First-principles data

We ran r2SCAN molecular dynamics on one impact of a neutral 5 eV Cl atom on Br/Si(100)-(2×1) (two Br per dimer, one on each atom) (normal incidence, aimed 0.1 Å from the highest Si atom, on a line passing 0.77 Å from an Br 2.1 Å above the top and 0.10 Å from an Si at the top, slab at 0 K) (remark: one trajectory, not a mean) and found that its maximum depth d_max of Cl below the topmost host atom (negative above it) is -3.56 Å, its smallest projectile–Br internuclear distance during the collision is 1.85 Å, its peak recoil kinetic energy of any single Si atom in the slab is 0.24 eV and its peak recoil kinetic energy of any single Br atom in the slab is 2.82 eV.
When a Cl atom (in Cl5Si2; bonded to Si; one of 5 alike) of the adsorbed product of the step O-H* + Si2Cl6 → O-Si(SiCl3)Cl2* + HCl (SiCl3 = trichlorosilyl) on (10-10) surface of AlN with one OH group bound to each outermost aluminum atom and one hydrogen atom to each outermost nitrogen atom (adsorbed at a surface density of 1.08 × 10¹⁴ per cm²) is calculated with HSE06 ΔSCF on r2SCAN+rVV10 geometries (remark: its lab check passed, but had no case like this; the surface is metastable, as it has a lower form; the product may have lower forms), the Cl 2p3/2 core ionization energy (relative to the vacuum level of the surface with no adsorbate, calibrated using one experimental peak) is 204.84 eV.
We ran DD-r2SCAN on Cu at the Sn position in rutile tin dioxide (#136) (total magnetic moment 2 μB for q = -1 and 1 μB for q = -2) and found that its configuration coordinate displacement ΔQ for the -1/-2 transition is 1.43 amu^½ Å and its largest single-atom relaxation between charge states -1 and -2 is 0.14 Å.
When H₂O₂* → OOH* + H* on acac-precovered Rh(111) (1.9 acac/nm²) (1.57 nm² cell, acac: acetylacetonate) is calculated with r2SCAN+rVV10//rev-vdW-DF2 (remark: the same calculation in rev-vdW-DF2 missed its lab check on clean surfaces' barriers; only an estimate, as no saddle converged; the slab's lower magnetic state isn't used; a reactant or product has no intact minimum; the clean surface's value is doubtful; the clean surface's cell may differ in width; further bonds break past the saddle), the ΔE_a,app (covered − clean), with gas-phase reference states is -0.06 eV.
We ran r2SCAN on an O atom (bonded to 2 Ga and 1 Zn; 2.03 Å from the defect) at an O vacancy holding one H (charge +1; as H on metal; the missing O was bonded to 2 Ga and 1 Zn; nearest metals Ga at 1.8 Å, Ga at 1.9 Å, Zn at 2.6 Å, Zn at 2.9 Å and Ga at 3.3 Å) in Ga-Zn-O in the amorphous phase (Ga:Zn at. ratio 1:1) (remark: not checked against measurements; a learned potential made the glass; without the cell's charged background, about 0.2 eV higher per unit of positive charge; with the core hole its sign may differ) and found that its initial-state O 1s core-level shift (CLS) from the mean O binding energy in the defect-free film is 0.21 eV and its initial-state O 1s core-level binding energy shift relative to the same atom in the defect-free structure is 0.31 eV.
When I-precovered Mo(110) (5.3 I per nm²) with adsorbed CH₃CH₂O (supercell area of 1.12 nm²) is calculated with rev-vdW-DF2 (remark: this method missed its lab check on clean surfaces; the layer rearranges into a higher form than its reference, and a lower one may exist), the energy of formation from CH₄(g), H₂O(g) and H₂(g) is 0.46 eV and the change in adsorption energy relative to the clean surface (positive = weaker binding) is 0.62 eV.
When brookite TiO₂(001) (Pbca, free-standing slab, 6 cation layers) (indexed with a = 9.2 Å, b = 5.4 Å, c = 5.1 Å, 1 × (O → 2 Cl) per 50 Å² surface cell on each side) is calculated with r2SCAN+rVV10 (remark: not checked against measurements), the avg. cation Bader charge, cation layer no. 1 from surface, avg. of both faces is 2.25 e, the avg. cation Bader charge, cation layer no. 2 from surface, avg. of both faces is 2.34 e and the avg. cation Bader charge, cation layer no. 3 from surface, avg. of both faces is 2.35 e.
We ran r2SCAN with a full core hole on an O atom (neighbours Zn at 1.97 Å (which has 4 O), Zn at 1.98 Å (5 O), In at 2.10 Å (6 O), In at 2.27 Å (5 O)) in amorphous multicomponent oxide with In, Ga and Zn cations in a mole ratio of 1:1:4 (undefected host, quenched structure no. 6, broadening width 1 eV, energies corrected to reproduce the experimental peak in ZnO) (remark: such values missed their lab check; a learned potential made the glass) and found that its oxygen K-edge XAS onset (0.25 Mb cross-section threshold) is 531.50 eV, its centroid energy of the O K-edge absorption spectrum between 528 and 548 eV is 538.57 eV, its X-ray absorption peak energy E_p (O K edge, 1st of 2 peaks) is 532.9 eV and its E_peak (O K-edge XAS, 2nd of 2 peaks) is 537.4 eV.